{"formula": "La₂Co₃RuP₄", "sg": "P4̄m2", "xc": "r²SCAN", "plasma frequency ωp [eV]": 3.40, "root-mean-square Fermi velocity [×10⁵ m/s]": 3.86, "ρλ [×10⁻¹⁶ Ω m²]": 17.8, "minimum unscreened plasma frequency [eV]": 1.76, "maximum plasma frequency [eV]": 3.97, "product of resistivity and electron mean free path along the most favourable axis [×10⁻¹⁶ Ω m²]": 13.2}